Computed values

| compound | symmetry | case | method | remark | sole stable charge state [e] |
|---|---|---|---|---|---|
| GeSi3 | P-4m2 | Sn on Ge's site, an ordered alloy | r²SCAN with HSE06 band edges | this method missed its lab check | 0.00 |